{"compound": "hexagonal B4RuW", "space_group": "P-6m2", "system": "(11-20) surface, t_film = 8.7 Å", "method": "PBEsol", "surface energy [J/m²]": 3.41}
{"compound": "hexagonal AlCMoNb", "space_group": "P63mc", "system": "Ti_Mo center, on 1 of 8 sublattice sites", "method": "PBEsol", "density of states within about 0.4 eV of the Fermi level [states/eV per atom]": 0.427}
{"compound": "La2AgGa2", "space_group": "P4/mbm", "system": "(100) surface, 10.6 Å film", "method": "PBEsol", "surface energy [J/m²]": 1.06}
{"compound": "monoclinic CdMg2Se4Zn", "space_group": "Cm", "method": "HSE06", "volume [Å³ per atom]": 26.2}
{"compound": "hexagonal Ir2NiSc3Sn3", "space_group": "P-62m", "method": "HISS", "remark": "doubtful", "density of states within about 0.4 eV of the Fermi level [states/eV per atom]": 0.150}
{"compound": "InGa5Te4S2", "space_group": "Cm", "method": "r2SCAN+D3(BJ)", "energy of formation [eV per atom]": -0.50}
{"compound": "tetragonal Ge2IrTi2", "space_group": "P4/mnc", "system": "(100) surface, t_film = 12.8 Å", "method": "r²SCAN", "work function [eV]": 3.97}
{"compound": "hexagonal C2SSiTi4", "space_group": "P-6m2", "system": "(11-20) surface, t_film = 6.2 Å", "method": "PBEsol", "surface energy [J/m²]": 2.58}